Computed values

With the Bethe-Salpeter equation for an X-ray absorption spectrum (on r2SCAN's bands), we obtain for As2S5 (Fdd2) a cross-section at the first peak of the S K edge by the Bethe-Salpeter equation of 0.54 Mb.
With the Bethe-Salpeter equation for an X-ray absorption spectrum (on r2SCAN's bands), we obtain for BaPdS2 (Cmcm) a cross-section at the first peak of the S K edge by the Bethe-Salpeter equation of 0.19 Mb.
Calculations on CsPrS2 (P63/mmc) with the Bethe-Salpeter equation for an X-ray absorption spectrum (on r2SCAN's bands) yield a cross-section at the first peak of the S K edge by the Bethe-Salpeter equation of 0.17 Mb.
With the Bethe-Salpeter equation for an X-ray absorption spectrum (on r2SCAN's bands), we obtain for Cu2MgSiSe2S2 (Pmn21) (element: S) a cross-section at the first peak of the S K edge by the Bethe-Salpeter equation of 0.21 Mb.
With the Bethe-Salpeter equation for an X-ray absorption spectrum (on r2SCAN's bands), we obtain for Ba5OS4 (R-3m) a cross-section at the first peak of the S K edge by the Bethe-Salpeter equation of 0.20 Mb.
With the Bethe-Salpeter equation for an X-ray absorption spectrum (on r2SCAN's bands), we obtain for Cu2ZnSiTeS3 (Cm) a cross-section at the first peak of the S K edge by the Bethe-Salpeter equation of 0.23 Mb.
Calculations on Ag2HgSiSeS3 (Cm) with the Bethe-Salpeter equation for an X-ray absorption spectrum (on r2SCAN's bands) yield a cross-section at the first peak of the S K edge by the Bethe-Salpeter equation of 0.21 Mb.
With the Bethe-Salpeter equation for an X-ray absorption spectrum (on r2SCAN's bands), we obtain for HgSO4 (Pmn21) a cross-section at the first peak of the S K edge by the Bethe-Salpeter equation of 0.97 Mb.
Calculations on YSI (Pmmn) with the Bethe-Salpeter equation for an X-ray absorption spectrum (on r2SCAN's bands) yield a cross-section at the first peak of the S K edge by the Bethe-Salpeter equation of 0.19 Mb.
Calculations on defect chalcopyrite ZnGa2S4 (I-4) with the Bethe-Salpeter equation for an X-ray absorption spectrum (on r2SCAN's bands) yield a cross-section at the first peak of the S K edge by the Bethe-Salpeter equation of 0.30 Mb.
With the Bethe-Salpeter equation for an X-ray absorption spectrum (on r2SCAN's bands), we obtain for Li5BiS4 (P2/m) (remark: at one of S's 2 sites) a cross-section at the first peak of the S K edge by the Bethe-Salpeter equation of 0.20 Mb.
Calculations on SrSn3S4 (Pm) with the Bethe-Salpeter equation for an X-ray absorption spectrum (on r2SCAN's bands) (remark: at one of S's 4 sites) yield a cross-section at the first peak of the S K edge by the Bethe-Salpeter equation of 0.33 Mb.